First-principles data

L21 Co2FeGa
functional: r²SCAN+SOC
net magnetization: 1.29 μB per atom
lab value: saturation moment per atom 1.3 μB (low temperature compared to Tc, SQUID magnetometry)

rutile vanadium dioxide, uniaxially strained by +2% along [110]
functional: r2SCAN
net magnetization: 0.33 μB per atom

tetragonal Co2Ni3Ag intermetallic (P4/mmm), (001) in-plane biaxial strain of -1.5%
functional: rVV10
net magnetization: 0.84 μB per atom

L21 Co2GaTi, (001)-plane biaxial strain: +4.5%, cell clamped out of plane
functional: LDA
net magnetization: 0.19 μB per atom
lab value: unstrained Co2GaTi (L2_1, Fm-3m): saturation moment per atom 0.2 μB